Relaxed structures from a DFT study of these cases:
- MoCl5 adsorbed on a full inhibitor layer of (dimethylamino)trimethylsilane (bound by SiMe3(NMe2) + H* → SiC3H9* + C2H7N; 3.1 per nm²) on hydroxylated monoclinic HfO2(-111), with 2.3 terminal OH and 2.3 bridging OH per nm²
- the reaction O-H* + MoCl5 → O-MoCl4* + HCl at a full inhibitor layer of (dimethylamino)trimethylsilane (bound by SiMe3(NMe2) + H* → SiC3H9* + C2H7N; 3.1 per nm²) on hydroxylated monoclinic HfO2(-111), with 2.3 terminal OH and 2.3 bridging OH per nm²
- the reaction MoCl5 → MoCl4* + Cl* at a full inhibitor layer of (dimethylamino)trimethylsilane (bound by SiMe3(NMe2) + H* → SiC3H9* + C2H7N; 3.1 per nm²) on hydroxylated monoclinic HfO2(-111), with 2.3 terminal OH and 2.3 bridging OH per nm²
- the reaction O-[C3H9Si]* + MoCl5 → O-MoCl4* + [C3H9Si]Cl at a full inhibitor layer of (dimethylamino)trimethylsilane (bound by SiMe3(NMe2) + H* → SiC3H9* + C2H7N; 3.1 per nm²) on hydroxylated monoclinic HfO2(-111), with 2.3 terminal OH and 2.3 bridging OH per nm²
- MoCl5 adsorbed on a full inhibitor layer of (dimethylamino)trimethylsilane (bound by SiMe3(NMe2) + H* → SiC3H9* + C2H7N; 3.1 per nm²), less one molecule per cell, on hydroxylated monoclinic HfO2(-111), with 2.3 terminal OH and 2.3 bridging OH per nm²
- the reaction O-H* + MoCl5 → O-MoCl4* + HCl at a full inhibitor layer of (dimethylamino)trimethylsilane (bound by SiMe3(NMe2) + H* → SiC3H9* + C2H7N; 3.1 per nm²), less one molecule per cell, on hydroxylated monoclinic HfO2(-111), with 2.3 terminal OH and 2.3 bridging OH per nm²
- the reaction O-[C3H9Si]* + MoCl5 → O-MoCl4* + [C3H9Si]Cl at a full inhibitor layer of (dimethylamino)trimethylsilane (bound by SiMe3(NMe2) + H* → SiC3H9* + C2H7N; 3.1 per nm²), less one molecule per cell, on hydroxylated monoclinic HfO2(-111), with 2.3 terminal OH and 2.3 bridging OH per nm²

They can include metastable forms and reference structures, such as a clean host or a free molecule. Learned potentials proposed many of the starting structures, and made any amorphous part.

A slab (C12Cl5H44Hf36MoO78Si4, net moment 1 μB), relaxed in r2SCAN+rVV10 with the first 45 atoms held:
180
Lattice="11.8704 0 0 -4.9449 11.0328 0 0 0 32.5" pbc="T T F"
H 5.751 0.775 6.004
H 0.148 4.439 6
H 6.411 8.122 6.001
O 6.536 0.742 6.556
O 0.933 4.409 6.553
O 7.196 8.091 6.554
H 7.313 2.317 6.789
H 1.708 5.995 6.787
H -3.897 9.674 6.787
O 7.827 3.063 7.194
O 2.221 6.74 7.193
O -3.384 10.418 7.194
O 10.59 0.437 7.717
O 4.985 4.115 7.717
O -0.62 7.793 7.717
O 4.18 0.523 7.891
O -1.425 4.201 7.891
O 4.84 7.878 7.891
O 1.743 1.992 8.309
Hf 9.5 2.307 8.263
O 8.008 5.67 8.308
Hf 3.895 5.984 8.263
O 2.403 9.348 8.307
Hf -1.71 9.662 8.263
Hf 6.26 0.164 8.485
O 8.253 0.694 8.528
Hf 3.756 2.563 8.468
Hf 0.655 3.841 8.484
O 2.648 4.372 8.528
Hf -1.849 6.241 8.467
Hf 6.92 7.519 8.484
O -2.957 8.05 8.527
Hf 4.416 9.918 8.467
Hf 0.508 0.409 8.787
Hf 6.774 4.087 8.787
Hf 1.168 7.764 8.787
O 5.817 2.115 9.188
O 0.213 5.793 9.187
O 6.478 9.47 9.187
O -0.555 2.245 9.378
O 5.71 5.923 9.378
O 0.105 9.6 9.378
O 8.502 3.201 9.729
O 2.897 6.879 9.728
O -2.708 10.556 9.728
O 3.709 2.802 10.433
O -1.899 6.479 10.438
O 4.377 10.15 10.429
O 6.621 0.156 10.782
O 1.017 3.839 10.785
O 7.29 7.511 10.793
O 0.205 0.299 10.949
O 6.472 3.984 10.943
O 0.859 7.656 10.944
Hf 5.489 1.98 11.29
Hf -0.117 5.661 11.294
Hf 6.163 9.328 11.293
Hf -0.261 2.292 11.542
O -1.393 4.088 11.545
Hf 6 5.972 11.544
O 4.877 7.765 11.54
Hf 0.389 9.645 11.549
O 4.214 0.414 11.555
O 9.647 1.672 11.73
Hf 8.514 3.497 11.748
O 4.036 5.363 11.72
Hf 2.906 7.174 11.746
O -1.575 9.03 11.721
Hf -2.698 10.846 11.751
Hf 8.364 0.115 11.978
Hf 2.753 3.812 12
Hf -2.851 7.475 12.025
O 1.787 1.807 12.329
O 2.431 9.158 12.325
O 8.034 5.476 12.351
O 7.236 1.952 12.504
O 1.627 5.637 12.515
O -3.972 9.306 12.53
O 4.531 2.963 12.854
O -1.095 6.59 12.879
O 5.164 10.237 12.862
O -0.203 2.718 13.547
O 6.06 6.394 13.569
O 0.418 10.013 13.565
O 8.838 3.537 13.899
O 3.256 7.227 13.899
O -2.338 10.915 13.908
O 8.042 0.004 14.081
O 2.43 3.695 14.116
O -3.179 7.371 14.152
Hf 1.518 1.711 14.452
Hf 7.761 5.373 14.484
Hf 2.158 9.063 14.453
O 0.212 0.163 14.655
O 5.63 1.402 14.845
Hf 7.624 1.939 14.788
Hf 4.513 3.221 14.807
Hf 2.041 5.685 14.83
Hf -1.098 6.899 14.838
O 0.895 7.504 14.782
Hf 5.177 10.583 14.804
O 6.536 3.769 14.905
Hf -3.562 9.386 14.853
Hf -1.241 3.49 15.039
O 0.064 5.096 15
Hf 5.026 7.18 15.062
O 6.355 8.791 15.075
Hf -0.581 10.839 15.08
O 9.729 1.574 15.307
O 4.124 5.245 15.288
O -1.474 8.9 15.329
O -2.357 5.31 15.546
O 3.927 9.018 15.521
O 3.269 1.692 15.574
O 0.43 2.598 16.088
O 6.655 6.191 16.126
O 1.148 10.028 16.093
H 1.651 10.757 16.508
H 0.944 3.148 16.689
O -3.445 10.02 16.75
O 7.494 1.483 16.769
O 2.055 5.938 16.819
H -0.613 7.685 17.192
H -1.112 5.952 17.357
H 5.864 3.381 17.496
H 9.243 3.778 17.513
H 5.498 11.008 17.458
H 4.325 4.322 17.554
H 4.219 0.511 17.728
H 10.616 2.635 17.654
Si 6.28 5.842 17.708
H 4.203 7.275 17.657
C -0.549 6.774 17.805
H 4.047 10.037 17.825
C 5.345 4.238 17.941
H -0.531 9.775 17.914
H 5.673 8.232 17.968
Si 8.496 1.448 18.061
C 9.654 2.934 18.078
C 4.61 10.93 18.103
H 1.899 1.919 18.241
Si 1.238 6.344 18.17
C 5.178 7.277 18.164
Si -2.942 10.482 18.226
H 8.651 6.265 18.282
H 2.017 8.684 18.261
C -1.07 10.652 18.275
H 0.282 1.248 18.489
C 1.337 1.122 18.733
H -1.066 7.027 18.736
C 7.795 5.815 18.785
H 5.277 4.035 19.014
H 0.64 4.06 18.956
C 1.902 7.885 18.999
H 9.857 3.311 19.085
H 8.061 4.799 19.074
H 5.002 10.767 19.113
H 4.941 7.244 19.231
C 1.265 4.878 19.329
H -0.743 10.814 19.307
H 2.281 4.488 19.434
H -2.962 8.277 19.372
H 2.851 7.754 19.514
H 7.341 9.069 19.517
C -3.45 9.24 19.523
H 6.77 0.571 19.599
C 7.435 1.44 19.601
H 6.812 2.337 19.645
H 7.605 6.373 19.704
H 1.169 8.225 19.738
H 1.45 1.258 19.814
H 0.902 5.132 20.328
H 8.038 1.405 20.512
H -3.177 9.6 20.519
Cl 4.086 2.196 20.923
Cl 3.777 5.963 21.768
Cl 6.441 4.221 21.866
Mo 4.218 3.852 22.386
Cl 2.009 3.606 23
Cl 4.816 3.491 24.509

A slab (C12Cl5H44Hf36MoO78Si4, net moment 1 μB), relaxed in r2SCAN+rVV10 with the first 45 atoms held:
180
Lattice="11.8704 0 0 -4.9449 11.0328 0 0 0 32.5" pbc="T T F"
H 5.751 0.775 6.004
H 0.148 4.439 6
H 6.411 8.122 6.001
O 6.536 0.742 6.556
O 0.933 4.409 6.553
O 7.196 8.091 6.554
H 7.313 2.317 6.789
H 1.708 5.995 6.787
H -3.897 9.674 6.787
O 7.827 3.063 7.194
O 2.221 6.74 7.193
O -3.384 10.418 7.194
O 10.59 0.437 7.717
O 4.985 4.115 7.717
O -0.62 7.793 7.717
O 4.18 0.523 7.891
O -1.425 4.201 7.891
O 4.84 7.878 7.891
O 1.743 1.992 8.309
Hf 9.5 2.307 8.263
O 8.008 5.67 8.308
Hf 3.895 5.984 8.263
O 2.403 9.348 8.307
Hf -1.71 9.662 8.263
Hf 6.26 0.164 8.485
O 8.253 0.694 8.528
Hf 3.756 2.563 8.468
Hf 0.655 3.841 8.484
O 2.648 4.372 8.528
Hf -1.849 6.241 8.467
Hf 6.92 7.519 8.484
O -2.957 8.05 8.527
Hf 4.416 9.918 8.467
Hf 0.508 0.409 8.787
Hf 6.774 4.087 8.787
Hf 1.168 7.764 8.787
O 5.817 2.115 9.188
O 0.213 5.793 9.187
O 6.478 9.47 9.187
O -0.555 2.245 9.378
O 5.71 5.923 9.378
O 0.105 9.6 9.378
O 8.502 3.201 9.729
O 2.897 6.879 9.728
O -2.708 10.556 9.728
O 3.704 2.78 10.432
O -1.906 6.465 10.44
O 4.368 10.136 10.432
O 6.616 0.15 10.785
O 1.01 3.832 10.787
O 7.285 7.504 10.788
O 0.204 0.296 10.944
O 6.474 3.982 10.941
O 0.863 7.657 10.94
Hf 5.491 1.974 11.293
Hf -0.124 5.663 11.299
Hf 6.163 9.328 11.292
Hf -0.265 2.281 11.543
Hf 6.004 5.964 11.54
O 4.22 0.411 11.598
O -1.386 4.09 11.592
O 4.882 7.768 11.576
Hf 0.389 9.638 11.55
O 9.635 1.675 11.698
O 4.032 5.362 11.699
Hf 2.908 7.175 11.742
O -1.581 9.032 11.695
Hf 8.513 3.493 11.751
Hf -2.701 10.835 11.756
Hf 8.361 0.117 11.984
Hf 2.755 3.805 11.982
Hf -2.854 7.48 12.026
O 1.783 1.79 12.339
O 2.433 9.153 12.337
O 8.043 5.472 12.361
O 7.236 1.951 12.501
O 1.631 5.638 12.504
O -3.976 9.301 12.518
O 4.539 2.983 12.841
O -1.073 6.661 12.868
O 5.194 10.298 12.857
O -0.251 2.593 13.561
O 6.047 6.332 13.562
O 0.404 9.94 13.578
O 8.817 3.521 13.916
O 3.225 7.219 13.902
O -2.379 10.878 13.938
O 2.418 3.67 14.081
O 3.083 11.023 14.087
O -3.182 7.353 14.154
Hf 1.497 1.692 14.466
Hf 7.751 5.358 14.499
Hf 2.148 9.042 14.474
O 5.613 1.384 14.786
Hf 7.607 1.93 14.809
Hf 4.503 3.216 14.795
O 0.004 5.067 14.798
Hf 2.011 5.625 14.799
Hf -1.104 6.884 14.839
Hf 5.174 10.572 14.805
O 0.237 0.137 14.88
O 6.515 3.764 14.928
O 0.922 7.459 14.94
O 6.321 8.759 14.944
Hf -3.575 9.331 14.915
Hf -1.253 3.468 15.04
Hf 5.014 7.166 15.022
Hf -0.586 10.826 15.068
O 9.704 1.544 15.341
O 4.091 5.247 15.288
O -1.472 8.894 15.35
O 3.922 9.021 15.536
O 3.266 1.686 15.552
O -2.359 5.305 15.57
O 0.468 2.708 16.088
O 6.629 6.224 16.111
O 1.135 10.036 16.107
H 0.996 3.413 16.505
H 1.633 10.761 16.529
O 7.398 1.58 16.788
O 1.844 5.302 16.777
O -3.59 9.509 16.898
H -0.303 7.571 17.279
H -1.177 5.995 17.42
H 3.752 0.562 17.505
H 9.475 3.605 17.504
H 4.624 7.934 17.631
H 5.617 3.717 17.713
H 4.212 4.814 17.684
Si 6.349 6.079 17.746
H 10.58 2.224 17.752
H 4.612 10.514 17.816
H 0.77 1.333 17.89
C -0.442 6.661 17.88
H 6.27 8.513 17.891
H -0.633 9.92 17.875
C 9.699 2.735 18.138
C 5.203 4.65 18.113
Si 8.226 1.568 18.198
Si 1.217 5.843 18.182
C 5.563 7.721 18.156
H 2.457 7.98 18.243
C -1.301 10.731 18.176
H 8.655 6.647 18.316
Si -3.094 10.177 18.303
H 8.389 4.914 18.512
H 3.062 10.149 18.557
C 3.886 10.869 18.553
C 0.793 0.618 18.714
C 7.945 5.895 18.66
H -0.884 6.995 18.823
H 11.636 0.308 18.921
H 0.419 3.616 18.965
C 2.276 7.167 18.951
H 3.994 0.058 19.149
H 9.949 3.137 19.124
H 5.093 4.511 19.193
H 5.318 7.81 19.217
H 3.235 6.791 19.309
C 1.052 4.41 19.363
H 6.109 1.645 19.496
H 4.374 10.82 19.532
H 1.166 1.134 19.604
C 7.104 2.086 19.602
H 2.036 3.976 19.565
H 6.982 3.169 19.66
H 7.795 6.035 19.734
H -2.485 8.199 19.74
H 1.745 7.586 19.809
C -3.19 9.028 19.777
H 7.679 8.615 19.914
H 0.628 4.729 20.319
H 7.528 1.753 20.554
H -2.958 9.619 20.669
Cl 1.282 10.083 21.23
Cl 4.795 8.551 21.85
Cl 8.822 0.461 22.617
Mo 2.873 9.413 22.62
Cl 2.011 7.275 22.73
Cl 2.622 9.585 24.834

A slab (C12Cl5H44Hf36MoO78Si4, net moment 1 μB), relaxed in r2SCAN+rVV10 with the first 45 atoms held:
180
Lattice="11.8704 0 0 -4.9449 11.0328 0 0 0 32.5" pbc="T T F"
H 5.751 0.775 6.004
H 0.148 4.439 6
H 6.411 8.122 6.001
O 6.536 0.742 6.556
O 0.933 4.409 6.553
O 7.196 8.091 6.554
H 7.313 2.317 6.789
H 1.708 5.995 6.787
H -3.897 9.674 6.787
O 7.827 3.063 7.194
O 2.221 6.74 7.193
O -3.384 10.418 7.194
O 10.59 0.437 7.717
O 4.985 4.115 7.717
O -0.62 7.793 7.717
O 4.18 0.523 7.891
O -1.425 4.201 7.891
O 4.84 7.878 7.891
O 1.743 1.992 8.309
Hf 9.5 2.307 8.263
O 8.008 5.67 8.308
Hf 3.895 5.984 8.263
O 2.403 9.348 8.307
Hf -1.71 9.662 8.263
Hf 6.26 0.164 8.485
O 8.253 0.694 8.528
Hf 3.756 2.563 8.468
Hf 0.655 3.841 8.484
O 2.648 4.372 8.528
Hf -1.849 6.241 8.467
Hf 6.92 7.519 8.484
O -2.957 8.05 8.527
Hf 4.416 9.918 8.467
Hf 0.508 0.409 8.787
Hf 6.774 4.087 8.787
Hf 1.168 7.764 8.787
O 5.817 2.115 9.188
O 0.213 5.793 9.187
O 6.478 9.47 9.187
O -0.555 2.245 9.378
O 5.71 5.923 9.378
O 0.105 9.6 9.378
O 8.502 3.201 9.729
O 2.897 6.879 9.728
O -2.708 10.556 9.728
O 3.705 2.788 10.433
O -1.902 6.475 10.439
O 4.372 10.143 10.434
O 6.62 0.152 10.785
O 1.014 3.831 10.784
O 7.285 7.508 10.791
O 0.207 0.298 10.946
O 6.472 3.98 10.942
O 0.861 7.657 10.943
Hf 5.49 1.976 11.293
Hf -0.122 5.662 11.297
Hf 6.161 9.33 11.298
Hf -0.262 2.285 11.534
Hf 6.001 5.967 11.537
Hf 0.391 9.642 11.548
O 4.216 0.413 11.581
O -1.389 4.088 11.571
O 4.879 7.768 11.57
O 9.64 1.675 11.706
Hf 8.512 3.492 11.747
O 4.031 5.36 11.699
Hf 2.905 7.169 11.745
O -1.576 9.031 11.711
Hf -2.7 10.837 11.756
Hf 8.366 0.118 11.987
Hf 2.752 3.809 11.993
Hf -2.854 7.479 12.027
O 1.788 1.795 12.34
O 8.042 5.475 12.347
O 2.436 9.154 12.335
O 7.235 1.947 12.507
O 1.626 5.633 12.504
O -3.975 9.304 12.524
O 4.537 2.979 12.849
O -1.088 6.621 12.877
O 5.193 10.291 12.869
O -0.223 2.645 13.547
O 6.045 6.332 13.559
O 0.41 9.98 13.567
O 8.823 3.526 13.895
O 3.237 7.201 13.899
O -2.378 10.895 13.937
O 2.421 3.688 14.104
O 3.099 11.03 14.094
O -3.182 7.357 14.155
Hf 1.503 1.703 14.463
Hf 7.76 5.359 14.479
Hf 2.15 9.047 14.459
O 0.229 0.151 14.844
O 5.619 1.392 14.817
Hf 7.618 1.93 14.815
Hf 4.512 3.218 14.802
Hf 2.028 5.655 14.831
Hf -1.103 6.895 14.844
O 0.903 7.486 14.844
Hf 5.172 10.573 14.823
O 6.535 3.757 14.938
O 0.04 5.087 14.909
Hf -3.581 9.345 14.911
Hf -1.252 3.481 15.013
Hf 5.02 7.156 15.037
O 6.32 8.766 14.963
Hf -0.585 10.832 15.069
O 9.719 1.585 15.344
O 4.118 5.231 15.314
O -1.486 8.908 15.339
O 3.92 8.995 15.513
O 3.26 1.696 15.559
O -2.356 5.293 15.559
O 0.423 2.674 16.104
O 6.66 6.225 16.084
O 1.133 10.021 16.096
H 1.627 10.769 16.492
H 0.954 3.314 16.597
O 7.444 1.44 16.776
O 1.976 5.678 16.832
O -3.617 9.588 16.894
H -0.244 7.802 17.137
H -1.127 6.217 17.263
H 10.336 0.003 17.495
H 3.774 0.62 17.531
H 6.151 3.49 17.589
H 4.008 9.905 17.594
H 4.598 4.366 17.748
Si 6.479 5.961 17.716
H 0.495 1.308 17.831
C -0.439 6.916 17.752
H 4.405 7.37 17.756
H -0.692 9.93 17.77
H 5.892 8.329 17.938
H 9.87 3.046 17.984
C 5.643 4.33 18.073
H 8.831 5.345 18.106
C -1.306 10.752 18.147
C 4.481 10.775 18.052
Si 8.235 1.177 18.185
Si 1.191 6.111 18.194
H 8.556 7.077 18.212
C 5.401 7.393 18.219
Si -3.116 10.274 18.289
C 8.151 6.103 18.488
H -0.972 7.272 18.636
H 2.371 8.259 18.613
C 0.846 0.775 18.714
C 9.178 2.684 18.753
H 0.293 3.833 18.754
H 8.507 3.501 19.02
H 4.819 10.469 19.046
H -0.897 11.012 19.127
H 5.649 4.144 19.15
C 0.91 4.591 19.244
C 2.105 7.381 19.209
H 1.558 10.788 19.238
H -0.019 0.532 19.333
H 1.469 1.467 19.289
H 5.214 7.422 19.295
C 6.961 0.72 19.474
H 6.162 1.464 19.503
H 1.873 4.128 19.484
H 9.784 2.447 19.633
H 8.123 6.036 19.579
H 3.012 6.984 19.662
H -2.536 8.36 19.836
C -3.263 9.17 19.795
H 7.61 8.735 19.897
H 1.453 7.719 20.02
H 0.422 4.846 20.188
H 7.397 0.646 20.473
H -3.095 9.805 20.672
Cl 3.608 2.309 20.959
Cl 4.446 5.38 21.616
Cl 7.145 3.694 21.771
Mo 5.028 3.268 22.368
Cl 5.708 1.228 23.189
Cl 4.407 3.871 24.428

A slab (C12H44Hf36O78Si4), relaxed in r2SCAN+rVV10 with the first 45 atoms held:
174
Lattice="11.8704 0 0 -4.9449 11.0328 0 0 0 27.5" pbc="T T F"
H 5.751 0.775 6.004
H 0.148 4.439 6
H 6.411 8.122 6.001
O 6.536 0.742 6.556
O 0.933 4.409 6.553
O 7.196 8.091 6.554
H 7.313 2.317 6.789
H 1.708 5.995 6.787
H -3.897 9.674 6.787
O 7.827 3.063 7.194
O 2.221 6.74 7.193
O -3.384 10.418 7.194
O 10.59 0.437 7.717
O 4.985 4.115 7.717
O -0.62 7.793 7.717
O 4.18 0.523 7.891
O -1.425 4.201 7.891
O 4.84 7.878 7.891
O 1.743 1.992 8.309
Hf 9.5 2.307 8.263
O 8.008 5.67 8.308
Hf 3.895 5.984 8.263
O 2.403 9.348 8.307
Hf -1.71 9.662 8.263
Hf 6.26 0.164 8.485
O 8.253 0.694 8.528
Hf 3.756 2.563 8.468
Hf 0.655 3.841 8.484
O 2.648 4.372 8.528
Hf -1.849 6.241 8.467
Hf 6.92 7.519 8.484
O -2.957 8.05 8.527
Hf 4.416 9.918 8.467
Hf 0.508 0.409 8.787
Hf 6.774 4.087 8.787
Hf 1.168 7.764 8.787
O 5.817 2.115 9.188
O 0.213 5.793 9.187
O 6.478 9.47 9.187
O -0.555 2.245 9.378
O 5.71 5.923 9.378
O 0.105 9.6 9.378
O 8.502 3.201 9.728
O 2.897 6.879 9.728
O -2.708 10.556 9.728
O 3.708 2.797 10.433
O -1.9 6.477 10.439
O 4.375 10.147 10.43
O 6.62 0.154 10.782
O 1.017 3.836 10.786
O 7.288 7.508 10.791
O 0.206 0.299 10.948
O 6.472 3.983 10.943
O 0.86 7.656 10.943
Hf 5.489 1.978 11.291
Hf -0.118 5.661 11.294
Hf 6.164 9.328 11.294
Hf -0.262 2.289 11.54
Hf 6.001 5.97 11.543
Hf 0.39 9.643 11.549
O 4.215 0.413 11.566
O -1.391 4.089 11.553
O 4.878 7.766 11.551
O 9.644 1.674 11.719
Hf 8.514 3.496 11.748
O 4.034 5.362 11.712
Hf 2.906 7.174 11.744
O -1.575 9.028 11.714
Hf -2.698 10.839 11.754
Hf 8.366 0.117 11.979
Hf 2.754 3.811 11.998
Hf -2.853 7.477 12.026
O 1.789 1.799 12.333
O 2.433 9.157 12.326
O 8.038 5.476 12.352
O 7.236 1.951 12.502
O 1.627 5.638 12.511
O -3.974 9.304 12.525
O 4.532 2.964 12.853
O -1.09 6.605 12.878
O 5.178 10.259 12.862
O -0.214 2.689 13.547
O 6.057 6.373 13.566
O 0.413 9.998 13.567
O 8.835 3.533 13.899
O 3.247 7.222 13.897
O -2.351 10.897 13.922
O 8.042 0.001 14.083
O 2.425 3.691 14.111
O -3.178 7.368 14.154
Hf 1.514 1.705 14.451
Hf 7.759 5.368 14.484
Hf 2.157 9.059 14.453
O 0.223 0.158 14.74
O 5.63 1.398 14.84
Hf 7.624 1.937 14.792
Hf 4.512 3.217 14.806
Hf 2.036 5.678 14.826
Hf -1.099 6.896 14.838
O 0.898 7.501 14.817
Hf 5.178 10.575 14.809
O 6.534 3.765 14.902
Hf -3.568 9.366 14.886
Hf -1.245 3.484 15.036
O 0.054 5.092 14.965
O 6.34 8.773 15.023
Hf 5.021 7.171 15.05
Hf -0.579 10.834 15.081
O 9.732 1.57 15.308
O 4.117 5.242 15.281
O -1.475 8.9 15.351
O -2.357 5.309 15.546
O 3.924 9.01 15.518
O 3.267 1.686 15.562
O 0.455 2.643 16.09
O 6.642 6.181 16.125
O 1.157 10.037 16.09
H 1.654 10.769 16.506
H 0.972 3.295 16.58
O 7.497 1.507 16.773
O 2.022 5.848 16.824
O -3.542 9.815 16.828
H -0.714 7.556 17.283
H -1.111 5.802 17.433
H 5.843 3.342 17.473
H 9.349 3.723 17.491
H 4.302 4.281 17.514
H 5.479 10.944 17.463
H 4.002 0.526 17.594
H 4.201 7.257 17.64
H 10.684 2.542 17.699
Si 6.256 5.802 17.698
H 3.979 10.016 17.736
H -0.566 9.817 17.833
C 5.316 4.195 17.914
C -0.57 6.639 17.876
H 5.669 8.189 18.018
Si 8.508 1.431 18.06
H 1.269 1.665 18.052
C 9.718 2.876 18.085
H 1.978 8.674 18.083
C 4.564 10.875 18.069
Si 1.25 6.313 18.183
C 5.16 7.234 18.176
C -1.151 10.662 18.198
H 8.601 6.285 18.316
Si -2.999 10.329 18.275
C 1.161 0.9 18.82
C 7.771 5.746 18.772
H -1.056 6.85 18.833
C 1.871 7.935 18.882
H 0.098 0.8 19.044
H 5.223 3.979 18.984
H 8.09 4.722 18.959
H 9.896 3.272 19.089
H 0.915 4.024 19.108
H 4.91 10.651 19.084
H 4.886 7.175 19.233
H -0.765 10.908 19.193
C 1.407 4.942 19.444
H 2.812 7.872 19.425
H -2.746 8.159 19.489
H 6.787 0.575 19.612
C 7.465 1.435 19.611
H 2.458 4.7 19.627
H 1.115 8.321 19.575
H 7.487 8.793 19.646
C -3.327 9.072 19.617
H 1.661 1.255 19.726
H 6.854 2.336 19.687
H 7.563 6.207 19.74
H 0.957 5.222 20.401
H 8.086 1.371 20.508
H -3.071 9.498 20.591

A slab (C12Cl5H44Hf36MoO78Si4, net moment 1 μB), relaxed in r2SCAN+rVV10 with the first 45 atoms held:
180
Lattice="11.8704 0 0 -4.9449 11.0328 0 0 0 32.5" pbc="T T F"
H 5.751 0.775 6.004
H 0.148 4.439 6
H 6.411 8.122 6.001
O 6.536 0.742 6.556
O 0.933 4.409 6.553
O 7.196 8.091 6.554
H 7.313 2.317 6.789
H 1.708 5.995 6.787
H -3.897 9.674 6.787
O 7.827 3.063 7.194
O 2.221 6.74 7.193
O -3.384 10.418 7.194
O 10.59 0.437 7.717
O 4.985 4.115 7.717
O -0.62 7.793 7.717
O 4.18 0.523 7.891
O -1.425 4.201 7.891
O 4.84 7.878 7.891
O 1.743 1.992 8.309
Hf 9.5 2.307 8.263
O 8.008 5.67 8.308
Hf 3.895 5.984 8.263
O 2.403 9.348 8.307
Hf -1.71 9.662 8.263
Hf 6.26 0.164 8.485
O 8.253 0.694 8.528
Hf 3.756 2.563 8.468
Hf 0.655 3.841 8.484
O 2.648 4.372 8.528
Hf -1.849 6.241 8.467
Hf 6.92 7.519 8.484
O -2.957 8.05 8.527
Hf 4.416 9.918 8.467
Hf 0.508 0.409 8.787
Hf 6.774 4.087 8.787
Hf 1.168 7.764 8.787
O 5.817 2.115 9.188
O 0.213 5.793 9.187
O 6.478 9.47 9.187
O -0.555 2.245 9.378
O 5.71 5.923 9.378
O 0.105 9.6 9.378
O 8.502 3.201 9.729
O 2.897 6.879 9.728
O -2.708 10.556 9.728
O 3.698 2.77 10.434
O -1.895 6.478 10.439
O 4.36 10.129 10.431
O 6.611 0.143 10.791
O 1.011 3.835 10.787
O 7.284 7.506 10.785
O 0.202 0.3 10.94
O 6.469 3.972 10.94
O 0.867 7.66 10.944
Hf 5.485 1.973 11.291
Hf -0.119 5.666 11.303
Hf 6.162 9.325 11.29
Hf -0.268 2.287 11.539
Hf 6.004 5.961 11.528
O 4.223 0.408 11.637
O -1.385 4.089 11.581
O 4.882 7.766 11.594
Hf 0.392 9.635 11.574
O 9.631 1.671 11.682
Hf 8.517 3.482 11.741
O 4.028 5.356 11.68
Hf 2.906 7.155 11.745
O -1.573 9.037 11.704
Hf -2.708 10.834 11.756
Hf 8.36 0.115 11.98
Hf 2.744 3.815 11.995
Hf -2.849 7.488 12.024
O 1.772 1.798 12.334
O 8.061 5.47 12.312
O 2.448 9.135 12.35
O 7.236 1.944 12.508
O 1.627 5.64 12.516
O -3.976 9.306 12.503
O 4.534 2.982 12.836
O 5.199 10.328 12.842
O -1.062 6.644 12.881
O 6.038 6.278 13.54
O -0.268 2.601 13.567
O 0.433 9.911 13.617
O 8.842 3.51 13.901
O 3.223 7.2 13.933
O -2.428 10.893 13.937
O 2.406 3.692 14.092
O -3.201 7.344 14.127
O 3.065 11.007 14.09
Hf 1.473 1.695 14.45
Hf 7.785 5.347 14.425
Hf 2.168 9.015 14.462
O 5.618 1.353 14.802
Hf 7.608 1.917 14.802
Hf 4.521 3.214 14.78
O 6.292 8.73 14.832
Hf 5.169 10.571 14.787
O 6.541 3.742 14.886
O 0.045 5.071 14.916
Hf 2.023 5.607 14.924
Hf -1.098 6.908 14.855
O 0.24 0.108 14.957
Hf 5.031 7.143 15.013
O 0.948 7.461 15.003
Hf -3.622 9.294 14.975
Hf -0.664 10.86 15.041
Hf -1.258 3.482 15.067
O -1.532 8.916 15.242
O 9.685 1.53 15.322
O 4.129 5.217 15.27
O 3.249 1.715 15.496
O -2.337 5.327 15.523
O 3.94 9.038 15.525
O 6.748 6.217 16.013
O 0.464 2.675 16.068
O 1.106 10.024 16.26
H 0.985 3.349 16.528
H 1.588 10.847 16.526
O 7.356 1.542 16.814
O 2.027 5.266 16.939
O -3.839 9.189 16.984
H 9.232 3.852 17.14
H 4.67 4.222 17.324
H 4.107 6.546 17.303
H 10.519 2.591 17.423
H 6.21 3.33 17.43
H 5.174 8.014 17.398
H 11.47 0.704 17.591
Si 6.413 5.853 17.585
Cl -0.837 7.415 17.607
Cl -1.182 10.789 17.591
H 2.811 2.463 17.704
H 1.287 1.052 17.796
C 9.603 3.053 17.795
C 5.649 4.182 17.808
C 4.974 7.013 17.795
H 4.482 10.66 17.849
Cl 2.467 8.433 18.057
Si 8.269 1.8 18.155
H -0.474 4.751 18.233
C 0.443 0.556 18.263
H 8.676 5.421 18.448
H 8.308 7.132 18.426
Mo 0.451 9.203 18.364
Si 1.984 4.727 18.501
Si -4.161 9.781 18.493
C 2.709 2.998 18.649
C 9.065 0.219 18.694
H 9.871 3.558 18.72
C 7.894 6.152 18.653
H 4.658 7.164 18.82
H 5.466 4.013 18.868
H 3.698 3.028 19.103
C 0.209 4.689 19.076
H 5.277 9.127 19.097
H 0.226 1.067 19.205
H 9.92 0.441 19.33
H 2.077 2.398 19.304
H 3.446 10.626 19.277
C 6.277 9.084 19.501
H 0 3.767 19.623
C 7.484 2.562 19.694
H 7.646 3.641 19.707
H -0.015 5.532 19.731
H 7.658 6.103 19.719
H -2.331 8.545 19.679
Cl 0.924 10.994 19.689
H 3.966 5.542 19.848
C -2.849 9.493 19.818
H 6.427 2.383 19.857
C 2.883 5.652 19.864
H 6.479 8.076 19.864
H -2.106 10.28 19.927
H 2.628 6.705 19.985
Cl 0.21 8.136 20.382
H 6.282 9.736 20.382
H 8.024 2.146 20.552
H 2.531 5.141 20.768
H -3.364 9.413 20.778
